First-principles data

Q: What does DFT-r2SCAN give for TiNiIr (space group P63/mmc)?
A: The TCR at 300 K is 0.37 % per K, the 77 K resistivity is 3.4 uOhm cm, the 8 nm wire resistivity at 300 K along the best of three axes is 31 uOhm cm, the current-weighted electron mean free path at 300 K is 5.2 nm, the Drude relaxation time at 300 K is 11 fs and the carrier thermal conductivity at 300 K according to the Wiedemann–Franz law is 30 W/(m K).

Q: What does DFT-r2SCAN give for Ti$_{2}$AlN (space group R3m, rhombohedral)?
A: The TCR at 300 K is 0.46 % per K, the 77 K resistivity is 0.99 uOhm cm, the 8 nm wire resistivity at 300 K along the best of three axes is 25 uOhm cm, the current-weighted electron mean free path at 300 K is 8.1 nm, the Drude relaxation time at 300 K is 18 fs and the carrier thermal conductivity at 300 K according to the Wiedemann–Franz law is 40 W/(m K).